Calculated properties

- Pd4AuSb (space group C2/m): r²SCAN electrons per atom (filled shells, Sb 5p) 3.2, band centre from the Fermi level (filled shells, Sb 5p) -4.74 eV
- GaHf2Ni6 (space group P-3m1, no. 164): r²SCAN states at the Fermi level per eV per atom of its element (Hf 5d) 0.48, states at the Fermi level per eV per atom of its element (Ni 3d) 0.38, states at the Fermi level per eV per atom of its element (Ga 4s) 0.045, states at the Fermi level per eV per atom of its element (Ga 4p) 0.23
- FeTa3W2 (space group P4/mmm, no. 123): r²SCAN energy of formation -0.06 eV per atom
- Br6CsGeSc (space group P312, no. 149): r2SCAN+rVV10 electrons per atom (filled shells, Cs 5p) 6.0, band centre from the valence band top (filled shells, Cs 5p) -7.32 eV, electrons per atom (filled shells, Sc 3d) 1.5, electrons per atom (filled shells, Ge 4s) 2.0, band centre from the valence band top (filled shells, Ge 4s) -5.75 eV, electrons per atom (filled shells, Ge 4p) 1.6
- F5HgPd (space group C2/c, no. 15): r²SCAN electron density of states mass 1.9 m_e, effective density of conduction states at 300 K 6.8e+19 per cm³, distance to the next conduction band of its spin 0.43 eV, hole mass 1.1 m_e, hole density of states mass 9.1 m_e, effective density of valence states at 300 K 6.8e+20 per cm³
- Pt3WZn2 (space group P4/mmm, no. 123): r²SCAN bulk modulus 221 GPa
- Nb2P2V3 (space group C2/m, no. 12): r²SCAN interband ε2 (0.5 eV) 85, interband ε2 (0.75 eV) 51, interband ε2 (1 eV) 45, interband ε2 (1.25 eV) 39, interband ε2 (1.5 eV) 33, interband ε2 (2 eV) 24
- beta-trigermanium tetranitride: r²SCAN electron mass (in the ab plane) 0.28 m_e, electron mass (along c) 0.24 m_e
- La7Zr (space group Fm-3m, no. 225): r²SCAN states at the Fermi level 1.60 per eV per atom
- CsH3KLi (space group P21/m, no. 11): r2SCAN shifted to the HSE06 gap refractive index at 589 nm (at 33° from a) 1.62, refractive index at 589 nm (along b) 1.65, refractive index at 589 nm (at 20° from c) 1.65
- Ag2GeS2Se2Sr (space group C2, no. 5): r²SCAN elastic constant (C46) 0.6 GPa
- NaYbCu2F8 (space group I422): r²SCAN hole mass (in the ab plane) 16 m_e, hole mass (along c) 45 m_e